the elementary step H2* → 2H* on Mo(321) with a F precoverage of 10.8 × 10¹⁴ atoms/cm² (1.11 nm² cell) was studied in optB88-vdW//rev-vdW-DF2 (remark: the same calculation in rev-vdW-DF2 missed its lab check on clean surfaces' barriers), where its activation barrier from the adsorbed reactant equals 0.53 eV, its reverse activation barrier from the separately adsorbed products equals 0.85 eV and its energy of the transition state relative to the gas-phase reactant equals 0.43 eV.
the cyclo[CH(SiI3)CHCHCHCH](ad) → C5H5(ad) + SiI3(ad) reaction on the Si termination of TiSi(210) (unit cell with b < c < a) was studied in rev-vdW-DF2 (remark: this method missed its lab check; close to its periodic image, so may depend on the cell's size), where its activation barrier from the adsorbed reactant equals 0.56 eV and its energy of the transition state relative to the gas-phase reactant equals -1.63 eV.